DFT results

Formula & Symmetry & Theory & Shear elastic modulus [GPa] & Young's modulus E [GPa] & ν & Crystallographic density D$_{x}$ [g/cc] & Bulk modulus B [GPa] & Universal elastic anisotropy index & observed \\
\hline
monoclinic barium iron fluoride BaFeF$_{5}$ & P2$_{1}$/c & r2SCAN+U & 22.7 & 59.9 & 0.32 & 4.46 & 54.1 & 1.6 & BaFeF5 (phase not stated): density 4.52 g/cm³ (tetragonal, calculated from X-ray cell, X-ray density) \\